crystal  system  functional  remark  ΔH_rxn(298 K) [eV]
reaction MoCp2Cl2(g) + 2 CH3CH(CH3)OH(g) → Mo(s) + 2 CpH(g) + 2 CH3C(CH3)O(g) + 2 HCl(g)  -  CCSD(T) with measured sublimation enthalpies  -  2.03
reaction TiI4(g) + 4 SiH3CH3(g) → TiSi2(s) + 2 SiI2(g) + 4 H2(g) + 4 CH4(g), per TiI4 consumed  -  ωB97M-V with measured sublimation enthalpies and rev-vdW-DF2's formation energy of the solid  this method missed its lab check  0.66
reaction Ir(acac)3(g) + 3/2 SiH4(g) → Ir(s) + 3/2 SiH3OC(CH3)(CHC(CH3)(O))(g) + 3 C2H4(g) + 3/2 CO2(g)  acac: acetylacetonate  ωB97M-V with measured sublimation enthalpies  this method missed its lab check  0.18
reaction MoI4(g) + 2 Si2H6(g) → MoSi2(s) + 2 SiI2(g) + 6 H2(g)  -  ωB97M(2) with measured sublimation enthalpies and rev-vdW-DF2's formation energy of the solid  the same calculation in ωB97M-V missed its lab check  -1.52
reaction Ni(tmeda)Cl2(g) + 1/5 (CH3)3CNH2(g) → Ni(s) + 4/5 tmeda(g) + 7/10 C2H4(g) + 3/5 HCN(g) + 2 HCl(g)  tmeda: tetramethylethylenediamine  CCSD(T) with measured sublimation enthalpies  -  2.97
reaction Cu(P(CH3)3)(acac)(g) + 7/4 O2(g) → Cu(s) + CH3C(O)CHCO(g) + P(CH3)3(g) + CO2(g) + 3/2 H2O(g)  acac: acetylacetonate  ωB97M-V with measured sublimation enthalpies  this method missed its lab check  -6.18
reaction 5 Mo((CH3)3CN)2(N(CH3)2)2(g) + 3/2 Si2Cl6(g) → Mo5Si3(s) + 10 CH3C(CH2)CH3(g) + 10 CH3NCH2(g) + 11/2 H2(g) + 5 N2(g) + 9 HCl(g)  -  ωB97M-V with measured sublimation enthalpies and rev-vdW-DF2's formation energy of the solid  this method missed its lab check  11.83
reaction Pt(CH3)2(CO)2(g) → Pt(s) + 1/3 C2H2(g) + 2 CO(g) + 4/3 CH4(g)  -  ωB97M-V with measured sublimation enthalpies  this method missed its lab check  -0.46
the reaction Rh(CH2CHCH2)(CO)2(g) + 17/6 O3(g) → Rh(s) + 3 CO2(g) + 2 CO(g) + 5/2 H2O(g)  -  ωB97M(2) with measured sublimation enthalpies  the same calculation in ωB97M-V missed its lab check  -23.43
formation of solid tungsten from WF6(g) and 3/2 (CH3)3CNH2(g) with evolution of 9/8 CH3C(CH2)CH3(g), 3/2 HCN(g) and 6 HF(g)  -  ωB97M(2) with measured sublimation enthalpies  the same calculation in ωB97M-V missed its lab check  6.11